{"compound": "InAlO3", "space_group": "R3c", "method": "optB88-vdW", "mean electron mass [m_e]": 0.29}
{"compound": "monoclinic BaCdOSe", "space_group": "No. 6", "method": "PW91", "mean electron mass [m_e]": 0.26}
{"compound": "monoclinic In4Se3S", "space_group": "No. 6", "system": "sheet, 1-layer slab", "method": "r2SCAN+D3(BJ)", "mean electron mass [m_e]": 0.22}
{"compound": "monoclinic magnesium zinc cadmium oxide MgZn2CdO4", "space_group": "No. 6", "method": "r²SCAN", "mean electron mass [m_e]": 0.23}
{"compound": "monoclinic In3GaAl4P6As2", "space_group": "No. 8", "method": "mBJ", "mean electron mass [m_e]": 0.22}
{"compound": "GaBAl6N8", "space_group": "Pm", "method": "optB88-vdW", "mean electron mass [m_e]": 0.35}
{"compound": "anti-Ruddlesden-Popper Sr4Sb2O", "space_group": "I4/mmm", "method": "PBE", "mean electron mass [m_e]": 0.21}
{"compound": "orthorhombic SnGeSi2O8", "space_group": "No. 44", "method": "TPSS", "mean electron mass [m_e]": 0.31}
{"compound": "BiSb3SSe5", "space_group": "Cm", "method": "LDA", "remark": "doubtful: the gap is so narrow that the bands may be inverted", "mean electron mass [m_e]": 0.13}
{"compound": "hexagonal boron nitride", "space_group": "No. 187", "system": "sheet, 1-layer slab", "method": "r2SCAN+rVV10", "mean electron mass [m_e]": 0.93}
{"compound": "trigonal magnesium cadmium zinc oxide MgCdZnO3", "space_group": "No. 156", "method": "PBEsol", "mean electron mass [m_e]": 0.13}
{"compound": "2H-tungsten ditelluride", "system": "sheet, N = 2 layers", "method": "rev-vdW-DF2", "remark": "doubtful", "mean electron mass [m_e]": 0.46}
{"compound": "trigonal ScGe2SbSe5", "space_group": "No. 156", "method": "rev-vdW-DF2", "remark": "doubtful", "mean electron mass [m_e]": 0.58}
{"compound": "monoclinic SnPtS2Se2", "space_group": "No. 6", "system": "sheet, N = 2 layers", "method": "PBE+D3(BJ)", "remark": "doubtful: the k-points may have missed a band edge, or a crossing of bands", "mean electron mass [m_e]": 1.05}
{"compound": "rhombohedral lithium tantalum niobium oxide Li2TaNbO6", "space_group": "No. 148", "method": "r²SCAN", "mean electron mass [m_e]": 0.65}
{"compound": "tetragonal Ce2SnSiO8", "space_group": "No. 119", "method": "PBE", "remark": "doubtful", "mean electron mass [m_e]": 9.26}